Calculated properties

Task: estimate the DFT-r2SCAN result for a neutral Li-on-Al antisite (Li_Al) in AlPtLi₂ (F4̄3m) (supercell of 64 atoms) (remark: doubtful).
Answer: electronic density of states near the Fermi level (within about 0.4 eV) 0.327 states/eV per atom

Q: What does DFT-HSE06 give for a neutral Hf interstitial in Ba2LaHfO6 (C2/m) (30-atom cell) (remark: doubtful: the average over energy may be far from the value at the Fermi level itself, and can even change the other way)?
A: The electronic density of states near the Fermi level (within about 0.4 eV) is 0.086 states/eV per atom.

Task: estimate the SOGGA result for IrAu2Zn5 (C2/m).
Answer: electronic density of states near the Fermi level (within about 0.4 eV) 0.291 states/eV per atom

Task: estimate the DFT-PBEsol result for a neutral vacant Sc site (Va_Sc) in ScSrAs (P4/nmm) (supercell of 48 atoms).
Answer: electronic density of states near the Fermi level (within about 0.4 eV) 0.926 states/eV per atom

Task: estimate the r²SCAN+SOC result for a K substitutional on Sr (K_Sr) in AgSrSi (P6₃/mmc) (1 in every 8 substituted).
Answer: electronic density of states near the Fermi level (within about 0.4 eV) 0.700 states/eV per atom

Task: estimate the vdW-DF3-opt2 result for a Pd substitutional on Ag (Pd_Ag) in InZn₂AgSr (C2) (1 in every 5 substituted).
Answer: electronic density of states near the Fermi level (within about 0.4 eV) 0.509 states/eV per atom

Task: estimate the DFT-r2SCAN result for La₅Mg₆Sr (C2/m).
Answer: electronic density of states near the Fermi level (within about 0.4 eV) 0.996 states/eV per atom

Q: What does DFT-HSE06 give for a W substitutional on Ta (W_Ta) (site 1 of 3) in VTa₆C₇ (R3̄m) (x_W = 5.56%)?
A: The electronic density of states near the Fermi level (within about 0.4 eV) is 0.283 states/eV per atom.